Simulation summary

| Compound | Symmetry | System | Method | Calculated electronic band gap [eV] |
|---|---|---|---|---|
| Ru4PtNi | Pm | Amm2 order | DFT (PBEsol) | 0.00 |
| PbTaNbV2O11 | R3m | -1% biaxial strain in the (0001) plane | DFT (r2SCAN) | 2.84 |
| tetragonal V12Cu3Ni | I4/mmm | fixed Ti12Cu3Ni cell | DFT (r2SCAN) | 0.00 |
| orthorhombic Ba2ZnAl | Imm2 | under biaxial strain of -0.75% in the (100) plane | hybrid DFT (HSE06) | 0.00 |